Computed values

Crystal; Theory; Remark; Jump rate per path along the easiest diffusion direction at 25 °C [s⁻¹]; Jump rate per path along the easiest diffusion direction at 100 °C [s⁻¹]; Jump rate per path along the easiest diffusion direction at 250 °C [s⁻¹]; Jump rate per path along the easiest diffusion direction at 400 °C [s⁻¹]
isolated In adatom on the clean (010) surface of NiSi (space group Pnma, shortest axis b); transition-state theory on RPBE with r2SCAN+rVV10's prefactor; "the same calculation in r2SCAN+rVV10 missed its lab check on barriers; probably depends on the cell's size; the thin slab distorts; the surface is metastable, as it has a lower form"; 840000; 1.6e+07; 4.8e+08; 3.2e+09
single Cu atom adsorbed on the Ag(111) surface at a biaxial tensile strain of 3%; transition-state theory on RPBE with r2SCAN+rVV10's prefactor; "not checked against measurements; only a scale, as the barrier is under 3 kT"; 1.3e+11; 2.3e+11; 4.3e+11; 6.2e+11
lone Pb ad-atom on Ru(0001); transition-state theory on RPBE with r2SCAN+rVV10's prefactor; "the same calculation in r2SCAN+rVV10 missed its lab check on barriers; only a scale, as the barrier is under 3 kT"; 2e+11; 2.6e+11; 3.6e+11; 4.2e+11
one Ag adatom on the Au(111) surface biaxially compressed by 3%; transition-state theory on RPBE with r2SCAN+rVV10's prefactor; "not checked against measurements; only a scale, as the barrier is under 3 kT"; 3.8e+11; 4.9e+11; 6.6e+11; 7.9e+11